Crystal  Space group  System  Functional  Remark  WF [eV]
RhAs  -  (100) film, about 11 Å thick  GGA-PBEsol  -  4.94
CoNi4  I4/m  (110) surface, 3.9 Å film  r²SCAN+rVV10  -  4.30
CaLaS2  -  (110) film, about 12 Å thick ({100} on the underlying cubic axes), with Pb for the outermost Ca  MS0  -  1.94
tetragonal TiRh₂Al intermetallic  I4/mmm  (100) surface plane, 4.1 Å thick film  GGA-PBEsol  -  4.49
orthorhombic copper germanium telluride  Imm2  (010) surface plane, 12.6 Å thick film  HSE  -  4.74
tetragonal TaRh₂Al intermetallic  I4/mmm  (100) surface plane, 8.1 Å thick film  r²SCAN  -  4.65
tetragonal V₈Mo intermetallic  I4/mmm  (101) surface plane, 8.5 Å thick film  N12  -  3.54
orthorhombic W₇Ag intermetallic  Cmmm  (100) surface plane, 6.3 Å thick film  HSE  -  4.14
ZnIn2S4  -  sheet  GGA-PBEsol  doubtful  4.26
tetragonal SrMgAu₅ intermetallic  I4̄m2  (100) surface plane, 3.6 Å thick film  HSE  -  4.65
YScGa intermetallic  -  (100) thin film, thickness ≈ 8 Å, indices referred to the ordered cell, In substituted for the outermost Ga  HSE  -  4.15
tetragonal IrCo₄ intermetallic  I4/m  (101) surface plane, 8.9 Å thick film  SCAN+rVV10  -  4.79
monoclinic Mn₂La₂CGe₂  C2/m  (010) surface plane, 10.2 Å thick film  SOGGA  doubtful  3.55
tetragonal Ta₃Nb₄ intermetallic  I4/mmm  (110) surface plane, 7.0 Å thick film  r²SCAN  -  4.75
AuSn5Sb4  I4/mmm  (100) surface, 6.4 Å film  GGA-PBEsol  -  4.49
cubic MgScNiCu intermetallic  F4̄3m  (110) surface plane, 6.6 Å thick film  HSEsol  -  3.65
SrLa₄Ag₅ intermetallic  -  (110) thin film, ~8 Å thick, outermost Ag replaced by Cd  r²SCAN  -  3.26
orthorhombic Ba₆Au₂Al intermetallic  Fmmm  (100) surface plane, 8.5 Å thick film  r²SCAN  -  2.44
monoclinic AuIn₈Bi₂ intermetallic  C2/m  (100) surface plane, 8.5 Å thick film  GGA-PBEsol  -  3.72
RhPt₂Zn intermetallic  -  (100) thin film, approximately 8 Å in thickness, {110}-oriented with respect to the parent tetragonal axes  LDA  -  5.45
TiTa2Ge2  P4/mbm  (100) surface, 6.7 Å film  HSE  -  4.28
rhombohedral Nb₂V₃Mo₂ intermetallic  R3̄m  (101̄1) surface plane, 11.2 Å thick film  GGA-PBEsol  -  3.86
hexagonal Sc₃Cu₄Si₂ (scandium copper silicide)  P6̄2m  (101̄0) surface plane, 5.5 Å thick film  r²SCAN  -  3.46
tetragonal ordered Cd₀.₈Hg₀.₂O  I4/m  (001) surface plane, 7.1 Å thick film  r²SCAN  doubtful  5.07
monoclinic Fe₂Co₂Al₇ intermetallic  C2/m  (010) surface plane, 7.4 Å thick film  HSE  doubtful: the k-mesh, or the interpolation on it, may be too coarse  4.03
tetragonal CuAl₈ intermetallic  I4/mmm  (110) surface plane, 11.9 Å thick film  HISS  -  4.53
CoNiZnGe  F-43m  (110) surface, 8.1 Å film  GGA-PBEsol  -  4.87
rhombohedral Y₄Ag₂ZnAl intermetallic  R3̄m  (101̄0) surface plane, 4.4 Å thick film  GGA-PBEsol  -  3.26
rhombohedral ZrSrPI  R3m  (112̄0) surface plane, 6.0 Å thick film  r²SCAN  -  2.36
orthorhombic Ni₂CuAl intermetallic  Pmmm  (110) surface plane, 4.1 Å thick film  r²SCAN  -  4.75
Au2Ga2Sn  P63/mmc  (0001) surface, 12.8 Å film  HSE  -  4.09
Fe2PtAu  -  (110) film, about 8 Å thick, with Li for the outermost Au  r²SCAN  -  4.06